First-principles data

Task: estimate the r2SCAN+SOC result for a neutral vacancy on the rhodium sublattice (VRh) in La3Rh2In3 (P-1) (32-atom cell, chemical potentials of the pure elements) (remark: doubtful: it includes the strain energy of another functional's geometry).
Answer: formation enthalpy 1.6 eV

Q: What does DFT-PBEsol give for FeCo4Ni8(001) (C2/m) (10.1 Å thick layer)?
A: The E_surf is 3.1 J/m^2.

Q: What does PET-OMat-S (machine-learned potential) give for Ca2Mg3Ag (P63/mmc)?
A: The average volume per atom is 26 Å^3/atom.

Task: estimate the PET-MAD-S 1.6+D3(BJ) (machine-learned potential) result for aluminum on the tin site (AlSn) (7-fold site) in Ru3Sn7 (Im-3m) (substitution level 1/28).
Answer: substitutional energy 0.0 eV

Q: What does hybrid DFT (HSE06) give for a neutral vacancy on the aluminum sublattice (VAl) (next to 1 As and 3 Sb) in In3Al3As2Sb4 (Cm) (36-atom simulation cell)?
A: The theoretical largest energy gap near the Fermi level is 0.251 eV and the theoretical energy gap between occupied and unoccupied states is 0.000 eV.

Q: What does PET-MAD-S 1.6 (machine-learned potential) give for Pb4Sn4S2TeSe5 (Pm)?
A: The GH is 16.01 GPa, the polycrystalline Young's modulus (Hill) is 39.67 GPa, the maximum zone-centre vibrational frequency of the computational cell is 215.5 cm^-1, the mixing energy relative to Pb2Sn2SSe3 and Pb2Sn2STe3 in the R-3m structure is 5.429 meV/atom, the Voigt-Reuss-Hill Poisson ratio ν_VRH is 0.239 and the longitudinal wave speed cL in a polycrystal is 2.623 km/s.

Task: estimate the r2SCAN+D3(BJ) result for Rb3Ag3As2 (R-3m) (remark: doubtful: it includes the strain energy of another functional's geometry).
Answer: E_form -0.4 eV/atom

Q: What does DFT-PBEsol give for TiNi8(100) (I4/mmm) (7.4 Å thick layer)?
A: The theoretical band gap Eg is 0.0 eV.

Q: What does DFT-PBEsol give for gallium on the germanium site (GaGe) in Mo4AlGeC2 (P-6m2) (substitution level 1/4)?
A: The substitutional energy is -0.2 eV.

Q: What does DFT (LDA) give for Ba2Bi (I4/mmm)?
A: The theoretical band gap Eg is 0.0 eV.

Task: estimate the DFT-PBEsol result for a neutral Te vacancy (next to 1 Hg, 1 Pb and 2 Zn) in PbHgZn2Te4 (Pmm2) (32-atom cell, from the pure elements).
Answer: formation enthalpy 1.1 eV

Task: estimate the DFT (r2SCAN) result for Co6Ga5Ge(010) (Cmmm) (12.1 Å thick layer) (remark: doubtful).
Answer: work function 4.7 eV